Calculated properties

| Crystal | Case | Functional | Remark | Result |
|---|---|---|---|---|
| BPSG with an atomic ratio B:P:Si = 3:2:14 (modeled as Si28B6P4O75) | reaction P=O + H2 → P(H)-OH of one molecule with one P=O bond, reactive P=O bond of 1.45 Å, one chosen for a low product, attacked P bound to 4 O, double-bond O bound to 1 P | PBE0-D3(BJ) on r2SCAN+rVV10 geometries | barely checked against measurements; the glass is a bond-switching model; other bonds change too; probably about 0.2 eV too low, to judge by coupled cluster on molecules | transition-state energy (relative to the free gas and the empty glass) 2.04 eV; activation barrier (from the molecule's lowest state beside the bond) 1.71 eV |
| hydroxylated m-HfO2(-111) surface with 2.3 nm⁻² terminal and 2.3 nm⁻² bridging OH | reaction O-H* + GeF4 → O-GeF3* + HF (first ligand exchange), simulation cell of area 1.31 nm² | RPBE//r2SCAN+rVV10 | r2SCAN+rVV10 missed its lab check on barriers | transition-state energy (relative to the separated reactants) -0.26 eV; reverse barrier (from the adsorbed products) 0.57 eV |
| vitreous Zr2Al2O7 | reaction Zr-O + NH3 → Zr-NH2 + H-O of one molecule with one Zr-O bond, minimum encountered when sampling such bonds | rev-vdW-DF2 on r2SCAN+rVV10 geometries | barely checked against measurements; a learned potential made the glass; probably about 0.2 eV too low, to judge by coupled cluster on molecules; the search is unsure in glasses with a metal; the attacked bond doesn't fully break | transition-state energy (relative to the free gas and the empty glass) 1.26 eV |
| amorphous InGaZnO4 with an areal OH density of 6.9 groups/nm² | reaction O-H* + Si2Cl6 → O-Si(SiCl3)Cl2* + HCl (first ligand exchange; SiCl3 = trichlorosilyl), surface supercell of 1.16 nm² | ωB97M-V//r2SCAN+rVV10 | r2SCAN+rVV10 missed its lab check on barriers; a barrierless path may exist; a higher saddle may lie on the way; a lower path may exist; one patch of a glass that a learned potential made | transition-state energy (relative to the separated reactants) -0.62 eV; reverse barrier (from the adsorbed products) 0.73 eV |
| hydrogenated amorphous silicon carbon nitride (SiCN:H) with 21 at.% H (model composition Si46N32C26H28) | reaction Si-H + H2 → Si-H + H2 of one molecule with one Si-H bond, attack at Si bearing 1 H and 3 N, leaving H attached to 1 Si, one 1.46 Å bond chosen as representative | rev-vdW-DF2 on r2SCAN+rVV10 geometries | barely checked against measurements; the glass is a bond-switching model; other bonds change too; this glass's gap and easiest reactions may be those of defects; probably about 0.2 eV too low, to judge by coupled cluster on molecules | transition-state energy (relative to the free gas and the empty glass) 2.44 eV; activation barrier (from the molecule's lowest state beside the bond) 2.30 eV |
| hydrogenated amorphous silicon carbide (a-SiC:H, 42 at.% H, Si$_{40}$C$_{44}$H$_{60}$ cell) | reaction Si-Si + CH3OH → Si-OCH3 + H-Si of one molecule with one Si-Si bond, at one 2.47 Å bond picked as typical, with the attacked Si bonded to 3 C and 1 Si, and the leaving Si to 3 C and 1 Si at angles of 101°, 110° and 119° to the bond | PBE0-D3(BJ) on r2SCAN+rVV10 geometries | barely checked against measurements; the glass is a bond-switching model; probably about 0.2 eV too low, to judge by coupled cluster on molecules | transition-state energy (relative to the free gas and the empty glass) 2.74 eV; activation barrier (from the molecule's lowest state beside the bond) 0.92 eV |
| vitreous In2O3 | reaction In-O + H2S → In-SH + H-O of one molecule with one In-O bond, for one 2.1 Å In–O linkage taken as typical, its attacked In having 5 bonds to O and its outgoing O bridging 4 In at 99°, 106° and 126° to the linkage | PBE0-D3(BJ) on r2SCAN+rVV10 geometries | barely checked against measurements; a learned potential made the glass; other bonds change too; probably about 0.2 eV too low, to judge by coupled cluster on molecules; the search is unsure in glasses with a metal; includes a lasting rearrangement of the glass | transition-state energy (relative to the free gas and the empty glass) 3.67 eV |
| vitreous La2Si2O7 | reaction Si-O + HF → Si-F + H-O of one molecule with one Si-O bond, a single typical 1.66 Å bond between the attacked Si (bound to 4 O) and the leaving O (bound to 2 Si, bond angle 118°) | r2SCAN+rVV10 | barely checked against measurements; a learned potential made the glass; other bonds change too; probably about 0.2 eV too low, to judge by coupled cluster on molecules; the search is unsure in glasses with a metal; the highest of 2 saddles; the attacked bond doesn't fully break | transition-state energy (relative to the free gas and the empty glass) 0.54 eV |
| vitreous GeSe | reaction Ge-Ge + H2S → Ge-SH + H-Ge of one molecule with one Ge-Ge bond, at one 2.5 Å bond picked for a low product and as typical, with the attacked Ge bonded to 3 Se and 1 Ge, and the leaving Ge to 4 Ge at angles of 82°, 107° and 112° to the bond | r2SCAN+rVV10 | barely checked against measurements; a learned potential made the glass; probably about 0.2 eV too low, to judge by coupled cluster on molecules | transition-state energy (relative to the free gas and the empty glass) 1.73 eV; activation barrier (from the molecule's lowest state beside the bond) 0.77 eV |
| (101) surface of α-cristobalite SiO2 with 4.9 Q³ silanols per nm² | reaction O-SiH(NMe2)2* + OH → O-SiH(NMe2)(OH)* + NMe2 (ligand's substitution by a radical; following O-H* + SiH(NMe2)3 → O-SiH(NMe2)2* + HNMe2; the grafted Si is bonded to one O of the surface), simulation cell of area 1.63 nm² | r2SCAN+rVV10 | not checked against measurements; a higher saddle may lie on the way | transition-state energy (relative to the separated reactants) -1.83 eV; reverse barrier (from the adsorbed products) 0.45 eV; overall barrier (largest rise from any state to a later one, desorption included) 0.73 eV |
| SiO2 glass with six Si atoms per OH group (represented by Si36O75H6) | reaction Si-OH + HBr → Si-Br + H2O of one molecule with one Si-OH bond, one representative site: d(Si–O) = 1.61 Å, ∠Si–O–H = 121°, attacked Si neighbors 4 O, leaving O neighbors 1 H + 1 Si | r2SCAN on r2SCAN+rVV10 geometries | barely checked against measurements; the glass is a bond-switching model; probably about 0.2 eV too low, to judge by coupled cluster on molecules; the highest of 2 saddles; includes a lasting rearrangement of the glass; a higher saddle may lie on the way | transition-state energy (relative to the free gas and the empty glass) 1.31 eV |
| vitreous WO3 | reaction W-O + HCl → W-Cl + H-O of one molecule with one W-O bond, at one 1.7 Å bond picked for a low transition state, with the attacked W bonded to 5 O, and the leaving O to 1 W | rev-vdW-DF2 on r2SCAN+rVV10 geometries | barely checked against measurements; a learned potential made the glass; other bonds change too; its cells are open ones, with large voids; probably about 0.2 eV too low, to judge by coupled cluster on molecules; the search is unsure in glasses with a metal; the attacked bond doesn't fully break | transition-state energy (relative to the free gas and the empty glass) -0.11 eV; activation barrier (from the molecule's lowest state beside the bond) 0.22 eV |